DFT results

formula & symmetry & functional & theoretical band gap [eV] \\
\hline
triclinic TiS$_2$I$_2$ & P$\bar{1}$ & r2SCAN+D3(BJ) & 0.9 \\